When parallel bilayer ZnI2 (CdI2 prototype) in the laterally shifted AbC BcA stacking (stacking sequence read from the bottom up, capital letters denote anions) is calculated with r²SCAN+rVV10 (remark: rough, as the fitted sliding curve is poor), the interlayer shear frequency ωS in the rigid-layer model is 11.3 cm^-1.
When AA-stacked bilayer 1T-MgBr2 (stacking sequence read from the bottom up, capital letters denote anions) is calculated with optB86b-vdW (remark: not checked against measurements), the interlayer shear frequency ωS in the rigid-layer model is 15.2 cm^-1 and the layer-breathing phonon frequency with the layers treated as rigid is 31.7 cm^-1.